Calculated properties

1. IrTlCl6 (R-3m, #166): r2SCAN+rVV10 average net Bader charge per Tl atom 1.25 e, average net Bader charge per Ir atom 1.10 e, average net Bader charge per Cl atom -0.39 e
2. Ni5YAs2 (Immm, #71): r2SCAN meta-GGA average net Bader charge per Y atom 1.76 e, average net Bader charge per Ni atom -0.11 e, average net Bader charge per As atom -0.59 e
3. orthorhombic NiPr2O4 (Cmce, #64): r2SCAN+U average net Bader charge per Pr atom 2.16 e, average net Bader charge per Ni atom 1.26 e, average net Bader charge per O atom -1.40 e
4. Ni3SiP (Pmc21, #26): r2SCAN meta-GGA average net Bader charge per Ni atom -0.13 e, average net Bader charge per Si atom 0.55 e, average net Bader charge per P atom -0.16 e
5. AgNi(SO4)F (P-1): r2SCAN+U average net Bader charge per Ag atom 0.78 e, average net Bader charge per Ni atom 1.49 e, average net Bader charge per S atom 4.06 e, average net Bader charge per O atom -1.39 e, average net Bader charge per F atom -0.75 e
6. PdNi3La2P4 (P-4m2, #115): r2SCAN meta-GGA average net Bader charge per La atom 1.59 e, average net Bader charge per Ni atom -0.01 e, average net Bader charge per Pd atom -0.33 e, average net Bader charge per P atom -0.71 e
7. Al3Ag2 (R-3m, #166): r2SCAN meta-GGA average net Bader charge per Ag atom -0.80 e, average net Bader charge per Al atom 0.54 e
8. NiLaPN (P4/nmm, #129): r2SCAN meta-GGA average net Bader charge per La atom 1.75 e, average net Bader charge per Ni atom -0.01 e, average net Bader charge per P atom 0.20 e, average net Bader charge per N atom -1.94 e
9. NbZrB3 (Cmcm, #63): r2SCAN meta-GGA average net Bader charge per Zr atom 1.67 e, average net Bader charge per Nb atom 1.07 e, average net Bader charge per B atom -0.92 e
10. CuCo3Sn2S8 (Imm2): r2SCAN meta-GGA average net Bader charge per Cu atom 0.58 e, average net Bader charge per Co atom 0.82 e, average net Bader charge per Sn atom 1.67 e, average net Bader charge per S atom -0.80 e
11. Ta6O13(TeO3)2 (P63/m): r2SCAN+rVV10 average net Bader charge per Ta atom 3.08 e, average net Bader charge per Te atom 2.49 e, average net Bader charge per O atom -1.23 e
12. ZrSbS4 (C2/m, #12): r2SCAN+rVV10 average net Bader charge per Zr atom 2.17 e, average net Bader charge per Sb atom 1.51 e, average net Bader charge per S atom -0.92 e
13. C14H8N2 (C2/c): r2SCAN+rVV10 average net Bader charge per C atom 0.13 e, average net Bader charge per H atom 0.09 e, average net Bader charge per N atom -1.29 e
14. PtSmSi (I41md, #109): r2SCAN meta-GGA average net Bader charge per Sm atom 1.71 e, average net Bader charge per Pt atom -1.96 e, average net Bader charge per Si atom 0.26 e
15. PtNiFe (Cm, #8): r2SCAN meta-GGA average net Bader charge per Fe atom 0.66 e, average net Bader charge per Ni atom 0.14 e, average net Bader charge per Pt atom -0.81 e
16. CuTi2B2 (Cmmm, #65): r2SCAN meta-GGA average net Bader charge per Ti atom 1.45 e, average net Bader charge per Cu atom -0.81 e, average net Bader charge per B atom -1.04 e